vanadium aluminium carbide (P6₃/mmc), B bound to the C vacancy, nearest neighbors of B: 6 V by r²SCAN+rVV10 on rescaled r²SCAN geometries (remark: not checked against measurements) => binding energy of interstitial boron to the vacancy excluding ZPE (positive for attraction) 3.72 eV, trapping energy of interstitial boron at the vacancy (positive if trapping is favourable, including r2SCAN zero-point energy) 3.68 eV
titanium disilicide (Cmcm), B bound to the Si vacancy, energetically most favorable Si site, B adjacent to 2 Si and 6 Ti by PBEsol on rescaled r²SCAN geometries (remark: not checked against measurements) => binding energy of interstitial boron to the vacancy excluding ZPE (positive for attraction) 2.86 eV, trapping energy of interstitial boron at the vacancy (positive if trapping is favourable, including r2SCAN zero-point energy) 2.91 eV
trimolybdenum silicide (Pm-3n), B bound to the Mo vacancy, B coordination: 2 Si + 6 Mo by r²SCAN+rVV10 on rescaled r²SCAN geometries (remark: not checked against measurements) => binding energy of interstitial boron to the vacancy excluding ZPE (positive for attraction) 3.46 eV, trapping energy of interstitial boron at the vacancy (positive if trapping is favourable, including r2SCAN zero-point energy) 3.51 eV